First-principles data

[r2SCAN+rVV10] monoclinic RbKCd2Br6 in C2/c: energy above the ground-state hull = 88 meV/atom, crystal binding energy relative to isolated atoms = 2.70 eV atom⁻¹, calculated density = 4.15 g/cm³
[r2SCAN+rVV10] tetragonal Zn4MnSe5 in I-4: pressure coefficient of the band gap dE_g/dP = 58.3 meV/GPa, calculated change in band gap per unit volumetric strain = -3.80 eV, calculated volume deformation potential of the minimum direct band gap = -3.80 eV, d ln μ/d ln V of the magnetic moment μ = 0.07, inverse volume compressibility = 65.2 GPa
[r2SCAN] orthorhombic HfNiRhCu in Pmmm: main component V_zz of the EFG tensor at Hf = 2.91 ×10²¹ V/m², electric field gradient asymmetry η at the hafnium nucleus = 0.02, magnitude of e²qQ/h at the Hf site = 237 MHz, highest-frequency Hf NQR line = 50.8 MHz, main component V_zz of the EFG tensor at Ni = 3.84 ×10²¹ V/m², electric field gradient asymmetry η at the nickel nucleus = 0.98
[r2SCAN] Y3Pt2 in R-3: orbital-resolved DOS at E_F for Y 4d (eV⁻¹ per Y atom) = 1.36, orbital-resolved DOS at E_F for Pt 5d (eV⁻¹ per Pt atom) = 0.16
[r2SCAN+U shifted to the HSE06 gap] monoclinic Li3VSiO4(CO3) in P2_1/m: refractive index in the long-wavelength limit = 1.68, electronic dielectric constant = 2.83, refractive index at a wavelength of 589 nm = 1.70, Δn (long-wavelength limit) = 0.068, 589 nm birefringence = 0.074, constringence = 47
[r2SCAN+rVV10 shifted to the HSE06 gap] monoclinic MgBe2Br6 in C2/c: refractive index in the long-wavelength limit = 1.81, electronic dielectric constant = 3.26, refractive index at a wavelength of 589 nm = 1.84, Δn (long-wavelength limit) = 0.017, 589 nm birefringence = 0.017, constringence = 38
[r2SCAN+rVV10] C4H8CdO6 in P21/c: average net Bader charge per Cd atom = 1.41 e, average net Bader charge per H atom = 0.35 e, average net Bader charge per C atom = 0.84 e, average net Bader charge per O atom = -1.26 e
[r2SCAN] In in Fddd: single-crystal elastic constant C44 = 3.5 GPa, single-crystal elastic constant C55 = 7.4 GPa, single-crystal elastic constant C66 = 5.8 GPa
[HSE06] triclinic C10H13NO4 in P-1: calculated direct band gap = 3.68 eV, bandgap calculated with spin–orbit coupling (SOC) = 3.65 eV
[r2SCAN] Pr2Zr2O5Se2 in I4/mmm: ab-plane hole mass = 0.42 mₑ
[r2SCAN+rVV10] tetragonal Sr2Sb in I4/mmm: g(E_F) = 0.27 per eV per atom
[r2SCAN+rVV10] C16H20N2O in C2: average net Bader charge per C atom = 0.14 e, average net Bader charge per H atom = 0.08 e, average net Bader charge per O atom = -1.28 e, average net Bader charge per N atom = -1.32 e
[r2SCAN] tetragonal LiLaOS in P4/nmm: VB1–VB2 splitting = 0.00 eV
[r2SCAN] trigonal Ba2Mg12Ge7 in P-3: shear modulus = 40.9 GPa, Young's modulus (Y) = 96.6 GPa, Poisson's coefficient ν = 0.18, calculated density = 3.77 g/cm³, inverse volume compressibility = 50.6 GPa, universal elastic anisotropy (A_U) = 0.06
[r2SCAN] monoclinic Ti3NbC in C2/m: Re(ε) at 633 nm = 0.11, imaginary dielectric function ε_2(633 nm) = 22
[r2SCAN] tetragonal La2BeGa2O7 in P-42_1m: VB1–VB2 splitting = 0.00 eV
[r2SCAN] BaPd2GaSn in P4/nmm: single-crystal elastic constant C11 = 118 GPa, single-crystal elastic constant C12 = 47.5 GPa, single-crystal elastic constant C13 = 61.8 GPa, single-crystal elastic constant C33 = 105 GPa, single-crystal elastic constant C44 = 29.5 GPa, single-crystal elastic constant C66 = 16.5 GPa
[r2SCAN] cubic LaCu4Ag in F-43m: imaginary part of the interband dielectric function at 3 eV = 13, imaginary part of the interband dielectric function at 5 eV = 7.7
[r2SCAN+rVV10] trigonal CsHoSnCl6 in P312: cesium 5p occupation number per atom = 6.0, normalized first moment of the occupied Cs 5p projected density of states about the VBM = -6.94 eV, holmium 5d occupation number per atom = 1.7, tin 5s occupation number per atom = 2.0, normalized first moment of the occupied Sn 5s projected density of states about the VBM = -4.17 eV, tin 5p occupation number per atom = 1.3
[r2SCAN] SrCuIn5 in P4/mmm: g(E_F) = 0.46 per eV per atom
[r2SCAN+rVV10] orthorhombic K3WOS3Cl in Pca2_1: SOC-corrected cohesive energy = 4.33 eV atom⁻¹
[r2SCAN] tetragonal Y3Ir2In in P4/mmm: mean atomic volume = 22.3 Å^3/atom
[r2SCAN] Co2ZnGa in I4/mmm: ħω_p (intraband, unscreened) = 4.03 eV, smallest principal value of unscreened ħω_p = 3.71 eV, lowest plasmon energy = 16.00 eV, total solar absorptance of an opaque surface = 45 %, fraction of daylight transmitted by a 10-nm-thick film = 24 %, width of the hyperbolic frequency range = 0.00 eV
[r2SCAN] Ba2Rh2Sn3 in C2/m: R(450 nm) = 44 %, R(550 nm) = 45 %, R(633 nm) = 46 %, R(650 nm) = 46 %
[r2SCAN+rVV10] rhombohedral Ba8PdPt3 in R-3m: Drude plasma energy ħΩ_p = 2.47 eV, v_F,rms = 4.77 ×10⁵ m/s, λ × ρ_0 = 39.3 ×10⁻¹⁶ Ω m², smallest principal plasma frequency = 2.47 eV, largest intraband plasma frequency = 2.48 eV, ρλ along the most favorable axis = 38.0 ×10⁻¹⁶ Ω m²
[r2SCAN+rVV10] monoclinic Cs3NaAg2Bi2 in Pm: VB1–VB2 splitting = 0.00 eV
[r2SCAN] orthorhombic Ba3CuAu3 in Imm2: imaginary part of the interband dielectric function at 3 eV = 5.4, imaginary part of the interband dielectric function at 5 eV = 4.5
[r2SCAN] hexagonal yttrium trialuminide (YAl3) in P6_3/mmc: orbital-resolved DOS at E_F for Y 4d (eV⁻¹ per Y atom) = 0.34, orbital-resolved DOS at E_F for Al 3p (eV⁻¹ per Al atom) = 0.16
[r2SCAN] orthorhombic La2ZnAl3 in Fmmm: abs. cross section per particle volume (small sphere in water, 400–700 nm) = 17 μm²/μm³, abs. cross section per particle volume (small sphere in water, 700–1350 nm) = 5.9 μm²/μm³
[r2SCAN+rVV10] trigonal Pb4I3Br5 in P3m1: effective mass of electrons = 0.56 mₑ
[r2SCAN+rVV10] monoclinic LaSc3Te6 in P2_1/m: E_form = -1.53 eV atom⁻¹
[r2SCAN] orthorhombic Pd5Ga3 in Pbam: palladium 4d occupation number per atom = 9.3, DOS-weighted average of E − E_F over occupied Pd 4d states = -3.50 eV, gallium 4s occupation number per atom = 1.1, DOS-weighted average of E − E_F over occupied Ga 4s states = -7.33 eV, gallium 4p occupation number per atom = 2.0, DOS-weighted average of E − E_F over occupied Ga 4p states = -4.18 eV